Within DFT-PBEsol, GaCo2Sc3 [P4/mmm, No. 123] (-3.6% uniaxial strain along [001]) (remark: without LO-TO splitting) is found to have a highest zone-center phonon of 313 cm-1.

Within DFT (r2SCAN), Ga2ZnSiAs4 [I-42m, No. 121] (-2% biaxial strain in the (100) plane) is found to have a lowest optical phonon at the zone centre (negative if imaginary) of 79.43 cm⁻¹.

Within rVV10, H2GaCl5 [P1, No. 1] is found to have a shear modulus (Hill average) of 5.18 GPa, a Young's modulus (Hill average) of 12.97 GPa and a Poisson's ratio (Hill average) of 0.252.

Within hybrid DFT (HSE06), SnZn2PtBa [I4mm, No. 107] is found to have a lowest optical phonon at the zone centre (negative if imaginary) of 47.69 cm⁻¹.

Within DFT (r2SCAN), ilmenite-type SnCaO3 (remark: without LO-TO splitting) is found to have a highest zone-center phonon of 623 cm-1.

BeCd2Mg2Te5 [R3m, No. 160] was studied in DFT (r2SCAN), where its calculated smallest direct gap equals 1.962 eV.

Within hybrid DFT (HSE06), ScBrI2 [P2_1/m, No. 11] (remark: doubtful: it includes the strain energy of another functional's geometry) is found to have a formation energy of -1.61 eV/atom.

Within DFT (r2SCAN), AgCuSc2 [P4/mmm, No. 123] is found to have a Drude plasma energy (mean over directions) of 4.888 eV, a Drude plasma energy (in the basal plane) of 4.900 eV, a Drude plasma energy (along c) of 4.863 eV, a resistivity times mean free path, ρλ (mean over directions) of 10.91 10⁻¹⁶ Ω m², a resistivity times mean free path, ρλ (in the basal plane) of 10.81 10⁻¹⁶ Ω m² and a resistivity times mean free path, ρλ (along c) of 11.10 10⁻¹⁶ Ω m².

Y3PtZn2 [P4/mmm] was studied in DFT (r2SCAN), where its density of states within about 0.2 eV of the Fermi level equals 0.578 states/eV per atom, its Drude plasma energy (mean over directions) equals 4.083 eV, its Drude plasma energy (in the basal plane) equals 4.389 eV, its Drude plasma energy (along c) equals 3.389 eV, its resistivity times mean free path, ρλ (mean over directions) equals 14.63 10⁻¹⁶ Ω m² and its resistivity times mean free path, ρλ (in the basal plane) equals 12.99 10⁻¹⁶ Ω m².

PtTeBr2 [P2_1/m, No. 11] was studied in SCAN+rVV10, where its electron effective mass equals 0.44 m_e.

ZnPb3STe3 [R3m, No. 160] was studied in DFT-PBEsol, where its calculated band gap equals 0.00 eV.

BaIrSiO6 [P312] was studied in r2SCAN+rVV10, where its density of states within about 0.2 eV of the Fermi level equals 0.203 states/eV per atom, its spin polarisation near the Fermi level equals 63.38 % and its largest spin moment on one atom equals 1.256 μB.